Formula  Space group  Case  Functional  Remark  Result
Ti2NbC2N  No. 107  neutral point defect C_i, supercell size: 30 atoms, reference: pure elements  r2SCAN+SOC  doubtful: it includes the strain energy of another functional's geometry  defect formation energy 4.92 eV
chalcopyrite CuBS2  -  point defect Se_B, 1 out of 10  r2SCAN  -  unit-cell parameter a 5.014 Å; c-axis length 9.344 Å; ΔV_atom/V_atom 4.414 %
Hf2Co4Ga3  C2/m  (010) surface, 4.3 Å film  PBEsol  -  magnetic moment 0.00 μB per atom
NaAcPo2  No. 166  -  HSE03  -  calculated lowest direct bandgap 2.154 eV
NaIO3  No. 62  (100) surface plane, slab thickness = 12.8 Å  r2SCAN+rVV10  -  specific surface energy 0.48 J/m^2
Hg3Zn12S3As2Se10  No. 8  middle dopant pair  HSE06  doubtful: the moment doesn't fit the electron count, so bands are partly filled on this k-mesh  calculated largest gap near E_F 1.130 eV; calculated HOMO-LUMO gap 0.000 eV; total magnetic moment per cell 1 μ_B; maximum local spin moment 0.169 μ_B
VHf2NbC4  No. 12  -  PBEsol  -  lowest optical phonon frequency at Γ (imaginary shown as negative) 151.5 cm-1
VMo3  Immm  (010) surface, 10.9 Å film  r2SCAN+SOC  -  WF 4.59 eV
Ca3VN3  No. 63  point defect Sn_V, 1 out of 4  HSE06  doubtful  calculated largest gap near E_F 0.819 eV
Ni4CuAl3  No. 123  (110) surface plane, slab thickness = 8.1 Å  PBEsol  -  specific surface energy 1.85 J/m^2
Pb4S2SeTe  No. 12  (100) surface plane, slab thickness = 14.0 Å  r2SCAN  -  ionisation energy 5.53 eV
sillimanite (Al2SiO5)  -  point defect Li_Al (4-fold site), 1 out of 8  AM05+SOC  -  total magnetic moment per cell 1.998 μ_B; maximum local spin moment 0.566 μ_B; maximum magnitude of the site-projected orbital moment 0.008 μ_B